compound, space group, system, method, remark, result
hafnium nitride (HfN), #186, "(11-20) face, 8.6 Å slab", rev-vdW-DF2, -, DOS near E_F (about ±0.2 eV) 0.328 states/eV per atom
MnP-type PdSi(001) surface, -, 18.3 Å slab, PBE, doubtful: it includes the strain energy of another functional's geometry, surface energy γ 1.52 J m-2